Simulation summary

formula; symmetry; functional; minimum Mg–S interatomic distance [Å]; minimum Ti–S interatomic distance [Å]; minimum Y–S interatomic distance [Å]
Y3Mg2TiS8; R-3m, rhombohedral; r2SCAN meta-GGA; 2.43; 2.56; 2.69